Computed values

* MoTe₂, sheet: DFT-PBEsol E_vac − E_CBM 3.74 eV
* (001) monoclinic Co₂GeSi surface [P2₁], film 4.5 angstroms in thickness: DFT-r2SCAN surface formation energy 1.96 J m-2